DFT results

ordered Mg0.5Cd0.5As2(101) surface in P222_1, no. 17; r²SCAN; surface energy 0.58 J/m^2
Mg2N3Re in C2/c, no. 15; r²SCAN; volume per atom 9.7 Å^3/atom
O9Si5Te in P2_1, no. 4; r²SCAN; formation energy per atom -2.69 eV atom⁻¹
O7V2Zn2 in P2_1/c, no. 14; HSE06; calculated minimum direct energy gap 4.47 eV
Bi2CdGeS6 in Pmn2_1, no. 31; r²SCAN+rVV10; formation energy per atom -0.47 eV atom⁻¹
TlNb12WO33 in Pmmm; r²SCAN (remark: the magnetic order is undecided); maximum local magnetic moment 0.35 μ_B; saturation magnetisation μ_0M_s 0.02 T; modulus of the electron spin polarization P(EF) 100 %; energy of the lowest non-ferromagnetic order relative to the ferromagnetic state 0.0 meV per magnetic atom
Ag4Pd5Y(010) surface in Cmmm, no. 65; r²SCAN; surface energy 1.08 J/m^2
ErGe2Rh3(121) surface in Imma, no. 74; r²SCAN; surface energy 1.55 J/m^2
Hg3O8V2 in P4_332, no. 212; r²SCAN+U; volume per atom 14.1 Å^3/atom
MgO6Ta2 in P-31m, no. 162; HSE06; magnetic moment 0.00 Bohr magnetons per atom
GaNaSe2 in I-42d, no. 122; r²SCAN+rVV10, without spin-orbit coupling, averaged at 300 K, over all directions; ⟨mh*⟩ 0.64 m_e
Br3CdRb in Pnma, no. 62; r²SCAN+rVV10; B0 22 GPa
Co2InZr2 in P4/mbm, no. 127; r²SCAN; magnetic moment 0.00 Bohr magnetons per atom
AgClS4Zn4 in P2_13, no. 198; r²SCAN+rVV10; formation energy per atom -0.85 eV atom⁻¹
In4SeSiTe3 in Pa-3, no. 205; r²SCAN+rVV10; mass density 5.84 g cm⁻³; decomposition energy (negative if stable) 60 meV per atom; energy of cohesion 3.22 eV atom⁻¹
GeMoO4 in Cmmm; r²SCAN+U; volume per atom 10.4 Å^3/atom